We ran vdW-DF-cx on WTiO5 [I4mm] (remark: doubtful) and found that its hole effective mass mh* harmonically averaged over directions is 1.455 m_e.

We ran MS2 on NaBr [Fm-3m] (at the lattice parameters of NaCl) and found that its hole effective mass mh* harmonically averaged over directions is 0.882 m_e.

We ran GLLB-SC on AlBN2 [P3m1] ((0001)-plane biaxial strain: -1.5%) and found that its hole effective mass mh* harmonically averaged over directions is 1.044 m_e.

When LiF [Fm-3m] is calculated with PBE (remark: doubtful), the hole effective mass mh* harmonically averaged over directions is 2.321 m_e.

When GeZn6O7 [C2/m] is calculated with PBE, the hole effective mass mh* harmonically averaged over directions is 1.106 m_e.

When PtSnS4 [P-3m1] ((0001)-plane biaxial strain: +2%) is calculated with PBE+D3(BJ), the hole effective mass mh* harmonically averaged over directions is 1.015 m_e, the E(ε) − E(0) is 8.520 meV per atom and the average in-plane normal stress (+ tensile, − compressive) is 3.376 GPa.

When ScAlO3 [Pm-3m] is calculated with PW91, the hole effective mass mh* harmonically averaged over directions is 0.645 m_e and the E − E(R-3c) is 318.8 meV per atom.

We ran PBEsol on KNiF3 [I4/mcm] (remark: not the ground state; doubtful) and found that its hole effective mass mh* harmonically averaged over directions is 1.070 m_e and its largest local spin magnetic moment μ_spin is 1.674 μ_B. Measurements on KNiF3 (perovskite, Pm-3m) find an ordered moment of 2.2 μB (for Ni).

When SnGe4STe4 [R3m] ((11-20)-plane biaxial strain: +1.5%) is calculated with r2SCAN+rVV10 (remark: doubtful), the hole effective mass mh* harmonically averaged over directions is 0.179 m_e.

When GaIn4P5 [R3m] is calculated with PBEsol, the hole effective mass mh* harmonically averaged over directions is 0.129 m_e.

We ran PBE+D4 on Cs4ClBr3 [Cmmm] (-1.5% equibiaxial strain in (001), other strain components zero) (remark: doubtful) and found that its hole effective mass mh* harmonically averaged over directions is 1.562 m_e.

We ran rSCAN on Sb4S3Se3 [P2_1/m] and found that its hole effective mass mh* harmonically averaged over directions is 0.836 m_e.